Calculated properties

Calculations on cubic Ca4Rh3 (space group I-43d, cubic) with r2SCAN meta-GGA yield a density of 4.91 g cm⁻³, a decomposition energy (negative if stable) of 248 meV atom⁻¹, an E_coh of 3.65 eV atom⁻¹ and a DOS(EF) of 0.98 per eV per atom.
Calculations on a (11-2)-oriented monoclinic Pr2Rh2Cu surface (space group C2/c, monoclinic) with r2SCAN meta-GGA yield a surface energy γ of 1.2 J/m².